Calculated properties

Calculations on the fourth transition state in the aqueous cleavage of the Si-O bond of SiF3-OGa(OH)2(H2O) (a cluster model of a silicate of Ga) by HF with H3O⁺ (3 further explicit waters, etchant at 1 mol/L, its parts already together, associative path; at this point: Si-O breaks) with ωB97M-V/SMD//B3LYP-D4 yield a WBI of the Si–O bond to the leaving group of 0.07, an intrinsic atomic orbital (IAO) charge on the Si center of 2.04 e and a net atomic charge of the leaving O from IAO population analysis of -0.91 e.
With HSE, we obtain for the H_i–Ga_Hf pair in ordered Hf0.5Zr0.5O2 (space group Pc, monoclinic) (polar orthorhombic phase, Hf and Zr in alternate (001) planes, charge +1, spin 1/2, about C1 symmetry, nucleus: Zr with 7 O at 2.04 to 2.28 Å, 2.14 Å from the atom with the most spin) (remark: a lower, rearranged state exists; the isotropic part is numerically unsure by about 3 MHz; the isotropic part lacks core polarization) an isotropic ⁹¹Zr HFCC of 7.55 MHz.
With PBEsol ΔSCF on r2SCAN geometries, we obtain for a Ti atom (bonded to 5 N at 1.99 to 2.16 Å and 1 F at 2.25 Å; bonded to the added F; in the electrode's outer plane against the amorphous HfO2) at F on O's site (2.1 Å into the amorphous HfO2 from the electrode's outer plane) in a stack of HfO2/SiO2 (both amorphous) between (001)-oriented TiN electrodes with O added at an areal density of 1.7 nm⁻² (remark: atoms' shifts narrowly missed their lab check; one small model of the interface; the stack has a lower, rebuilt form) a Ti 2p3/2 CEBE (zero at EF, scale calibrated to one measured line) of 455.62 eV, a Ti 2p binding energy shift with respect to the average peak position within the electrode without the defect of 0.05 eV, an initial-state term of the Ti 2p XPS chemical shift, measured from the mean peak position within the electrode of the model without the defect of 0.07 eV and a Ti 2p BE shift due to core-hole screening, relative to the mean line inside the electrode with the defect absent of -0.02 eV.
With HSE, we obtain for the Mn_Ga–As_N pair in wurtzite gallium mononitride (space group P63mc, hexagonal) (charge -1, spin 5/2, about C3v symmetry, nucleus: N with 4 Ga at 1.96 to 1.99 Å, 2.68 Å from the atom with the most spin) a p-orbital spin population in the atom's PAW sphere of 0.022 electrons.
With ωB97M-V/C-PCM//B3LYP-D4, we obtain for the aqueous cleavage of the Si-P bond of SiH2(OH)-PH2 (a cluster model of phosphorus-doped silicon) by F⁻ with NH4⁺ (3 further explicit waters, etchant at 1 mol/L, its parts already together, associative path) (remark: this method missed its lab check) a Gibbs free energy of the reactant complex relative to the separated reactants at 25 °C of 17.6 kJ mol⁻¹, a first transition-state free energy referenced to the reactants at infinite separation (silicon–fluorine bond formation, 25 °C) of 39.3 kJ mol⁻¹, a free energy of intermediate 1 (adduct) at 25 °C with respect to the separated reactants of 27.3 kJ mol⁻¹, a relative free energy of TS2 at 25 °C (Si-P cleavage, separated reactants taken as zero) of 35.0 kJ mol⁻¹, a free energy of intermediate 2, with the bond cleaved and a new group on the centre, relative to the isolated reactants at 25 °C of 20.0 kJ mol⁻¹ and a ΔGPC relative to isolated reactants (T = 25 °C) of -52.7 kJ mol⁻¹.
Calculations on C on O's site in monoclinic ZrO2 (space group P21/c) (on the O site with 4 Zr neighbours at a mean 2.21 Å, net spin 0 μB at charge 0 and 1 μB at charge -1, in a metastable form at charge 0) with DD-r2SCAN (remark: one charge is never the lowest (negative U); a lower electronic state was found; such values missed their lab check) yield a Franck–Condon shift dFC in charge state 0, from the geometry of charge state -1 of 1.60 eV.
Calculations on an In atom (bonded to 5 O; 3.59 Å from the defect) at an O vacancy (charge +2; the missing O was bonded to 2 In and 2 Ga; nearest metals Ga at 1.7 Å, Ga at 2.2 Å, In at 2.5 Å, In at 2.9 Å and Ga at 3.1 Å) in amorphous In-Ga mixed oxide with a molar In-to-Ga ratio of 1:5 with r²SCAN (remark: such values missed their lab check, which had only other elements; a learned potential made the glass; includes a lasting rearrangement of the glass) yield a ¹¹⁵In quadrupolar coupling constant C_Q of 214 MHz and an electric field gradient asymmetry parameter of 0.37.
Calculations on an In atom (with a share of the trapped electrons; neighbours O at 2.17, 2.25, 2.30, 2.32 and 2.45 Å; nearest metal Zn at 2.79 Å; 3.53 Å from the defect) at interstitial H (charge -1; as a hydroxyl; nearest metals Zn at 2.4 Å, In at 2.6 Å, In at 2.6 Å, In at 2.7 Å and In at 2.9 Å) in amorphous In-Zn mixed oxide with a molar In-to-Zn ratio of 5:1 with LAK on r2SCAN geometries (remark: such values missed their lab check, which had only other elements; a learned potential made the glass; metals trap two of the electrons, and in HSE06 such forms are almost never as stable as charge +1; includes a lasting rearrangement of the glass) yield a ¹¹⁵In quadrupolar coupling constant C_Q of -314 MHz and an electric field gradient asymmetry parameter of 0.04.
With HSE06 on r2SCAN geometries, we obtain for SiGe (F-43m) with S replacing 1.56% of the Ge atoms (3.7×10²⁰ cm⁻³) (non-SOC calculation, atomically ordered alloy, regular array of charge-neutral dopants, local symmetry -43m, undoped lattice constants from r2SCAN) (remark: not checked against measurements; another form is close in energy, and other methods may prefer it; its carriers are neither clearly free nor bound) a CBM-referenced L-valley energy of the dopant-free host of 0.427 eV.
With HSE06 on r2SCAN geometries, we obtain for a Ga atom (bonded to 4 O; 3.57 Å from the defect) at an O vacancy with one H 2.9 Å away (charge -1; as H on metal; the missing O was bonded to 2 In, 1 Ga and 1 Zn; the metals nearest to the vacant site are Ga at 1.6 Å, In at 1.9 Å, Zn at 2.3 Å, In at 2.3 Å and Zn at 3.0 Å) in amorphous In-Ga-Zn oxide (In:Ga:Zn = 2:1:1) (remark: such values missed their lab check; a learned potential made the glass; it may ionize in a larger cell; metals trap two of the electrons, and in HSE06 such forms are almost never as stable as charge +1) a C_Q(⁷¹Ga) of -24.0 MHz.
With rev-vdW-DF2, we obtain for the reaction SiH3CH3* → CH3* + SiH3* on Si-terminated IrSi(011) (axes b < a < c) precovered with 7.6 Si per nm² (slab area 1.57 × 10⁻¹⁴ cm² per cell) (remark: the surface itself rearranges) a dTS(C-Si), breaking bond of 2.11 Å, a ν‡ (magnitude of the imaginary frequency, fixed slab) of 267 cm-1, a net Bader charge on the adsorbate in the activated complex of -0.17 e and a ZPVE correction to the forward barrier height of -0.05 eV.
With DD-PBE0 on HSE06 geometries, we obtain for the Zr_Y–Ge_Y pair in cubic yttrium sesquioxide (charge +1, spin 1/2, on the Y site with 6 O at a mean 2.28 Å and the Y site with 6 O at a mean 2.28 Å, about C1 symmetry, nucleus: O with 1 Ge at 1.90 Å and 3 Y at 2.37 to 2.52 Å, 1.9 Å from the atom with the most spin) (remark: this charge is never the stable one) an isotropic ¹⁷O hyperfine constant A_iso of -84.6 MHz, a uniaxial hyperfine constant b of the oxygen-17 nucleus (A∥ = a + 2b) of -19.9 MHz, a ¹⁷O quadrupole coupling constant of -4.76 MHz and a local spin population from Voronoi analysis of 0.124 electrons.